First-principles data

Ti_{Sr}^0 in cubic SrTiO3 (Pm-3m) (40 atoms per supercell, pure elements as reference) was studied in r2SCAN (remark: doubtful: it includes the strain energy of another functional's geometry), where its formation energy equals 4.43 eV. a (001)-oriented RuCu2 surface (I4/mmm) (17.5-Å-thick slab) was studied in PBEsol, where its work function equals 4.83 eV.